Calculated properties

[rVV10] C26H12S8 (space group P-1): calculated E_g = 1.40 eV
[r2SCANh] B8N2AsP3Sb2 (space group C2): calculated E_g = 2.06 eV
[SOGGA] Ga2Se2Te (space group I41md), +0.75% biaxial strain in the (001) plane: calculated E_g = 1.57 eV
[WC] Nb-Pt-In compound NbPtIn (space group P-62m): calculated E_g = 0.00 eV
[v2-sregTM] NbO2 (niobium dioxide) (space group P21/c): calculated E_g = 0.28 eV [lab value: NbO2 (I41/a): band gap = 0.88 eV]
[DFT-PBEsol] Cr-Co compound CrCo3 (space group I4/mmm) (remark: doubtful): calculated E_g = 0.00 eV
[DFT-HSE06] Ta-Rh-Co compound TaRhCo4 (space group F-43m): calculated E_g = 0.00 eV
[DFT-HSE06] Ca2MgMoO6 (space group P-1), on the lattice of Sr2MgMoO6: calculated E_g = 3.64 eV
[MN15] Ba2CuInO3S (space group P4/nmm), +3% shear strain between [110] and [001] (remark: doubtful: the cells may differ in a second way, such as a distortion that only some of them made, so their differences needn't come from the stated change): calculated E_g = 3.37 eV
[r2SCAN+D3(BJ)] MnNbS4 (manganese niobium sulfide) (space group P2/m), on the lattice of NbWS4: calculated E_g = 0.00 eV
[DFT-HSE06] Ba4YSbO8 (space group Cmmm): calculated E_g = 4.72 eV
[DFT-HSE06] HgMnSSe (space group Cm), on the lattice of HgZnSSe: calculated E_g = 1.01 eV
[HSE06+D3(BJ)] CI3F3Ge (space group C2/m): calculated E_g = 2.63 eV
[DFT-HSE06] Y-Cu-Zn-In compound YCuZnIn2 (space group I4mm): calculated E_g = 0.00 eV
[LDA+SOC] AlPGeS (space group P3m1): calculated E_g = 0.92 eV
[DFT-r2SCAN] MgTi3N (magnesium titanium nitride) (space group Pm-3m): calculated E_g = 0.00 eV
[DFT-HSE06] Nb3AlN2 (space group P63/mmc), -2% biaxial strain in the (0001) plane: calculated E_g = 0.00 eV
[DFT-HSE06] NbVS5 (niobium vanadium sulfide) (space group P4/nmm): calculated E_g = 0.00 eV
[DFT (LDA)] TaAs (tantalum arsenide) (space group I41md), +3.6% shear strain between [110] and [001]: calculated E_g = 0.00 eV
[DD-r2SCANH] CaGa4O7 (calcium gallium oxide) (space group C2/c), +0.5% uniaxial strain along [010]: calculated E_g = 5.91 eV
[DFT-HSE06] Sn2ZnSb2 (space group P3m1): calculated E_g = 0.00 eV
[DFT-PBEsol] Mn-Fe-Cd compound MnFeCd (space group Pnma): calculated E_g = 0.00 eV
[B3LYP] Y2TaNbN4O2 (space group Pm): calculated E_g = 3.80 eV
[DFT-HSE06] MoCu3S4 (molybdenum copper sulfide) (space group Ima2): calculated E_g = 0.00 eV